Sc5InN6 (P-3m1, No. 164), manganese atom occupying a scandium lattice site (site 3 of 3), 1/15 substitution by DFT (PBEsol) => a-axis length 3.173 Å, lattice parameter c 15.43 Å, average of the 6 shortest interatomic distances from the doping site 2.154 Å, relative change in mean atomic volume -1.818 %
Cs2HgO2 (I4/mmm, No. 139), neutral cesium-site vacancy, 25-atom simulation cell, -2% equibiaxial strain parallel to (001) by HSEsol => calculated widest gap in the density of states around E_F 3.219 eV, calculated gap between the highest occupied and lowest unoccupied levels 0.000 eV, net spin magnetic moment per cell 1 μ_B, max. atomic spin moment m_s 0.140 μ_B
MgZn3O4 (Pm-3m) by PET-OMat-S (machine-learned potential) => atomic volume 10.1 Å³ per atom
GeSi3 (P3m1), (11-20) surface, 7.7 Å film, hydrogen-capped by DFT (LDA) => ionization potential 4.92 eV
β-silicon carbide by rSCAN => calculated energy band gap 1.74 eV [experiment: band gap = 2.2 eV (3C, 298 K)]
In2AlGaP3As (Amm2) by DFT (r2SCAN) => avg. distance from Al to its 4 NNs 2.412 Å
niobium (Nb) (Im-3m, No. 229), substitutional tin dopant, 1/32 substitution by PET-MAD-S 1.6 (machine-learned potential) => energy of substitution -0.72 eV
Pb4SnS5 (R-3m), Br substituting for S (site 1 of 3), 6.67% Br by DFT (PBE) => a-axis length 4.241 Å, lattice parameter c 52.78 Å, average of the 6 shortest interatomic distances from the doping site 3.210 Å, relative change in mean atomic volume 2.111 %
monoclinic hafnium oxide (001) surface, d_slab = 10.3 Å by DFT (LDA) => ionization potential 7.44 eV
YTiSi (100) surface (P4/nmm, No. 129), d_slab = 6.1 Å by BLYP => work function φ 2.64 eV
stishovite (silica), (100) surface, d_slab = 18.9 Å by revPBE => ionization potential 8.20 eV [experiment: SiO2 (amorphous): ionisation energy = 9.4 eV]
ZrTaC2 (11-20) surface (R-3m, No. 166), d_slab = 8.0 Å by DFT (PBEsol) => work function φ 3.66 eV
tin dioxide (SnO2), thin (001)-oriented layer, around 8 angstroms thick, outermost tin swapped out for niobium by DFT (PBEsol) => work function φ 3.71 eV
zinc blende SiGe (110) surface, H-passivated thin film, t = 5.9 Å by DFT (r2SCAN) => calculated energy band gap 1.78 eV [experiment: Si0.5Ge0.5 (alloy, amorphous): optical gap = 1.43 eV (film, hydrogenated a-Si,Ge:H, about 50 at.% Ge, magnetron sputtered, Tauc plot)]
HfSnSi2O8 (Imm2, No. 44) by DFT (PBEsol) => m_h* (harmonic average over directions) 1.555 m0
RuFe2Ni (P4/mmm), (110) surface, 4.2 Å film by DFT (PBEsol) (remark: doubtful: the cells may differ in a second way, such as a distortion that only some of them made, so their differences needn't come from the stated change) => N(E) within ~0.2 eV of E_F 1.392 states/eV per atom, spin polarisation near the Fermi level -15.11 %, max. atomic spin moment m_s 2.578 μ_B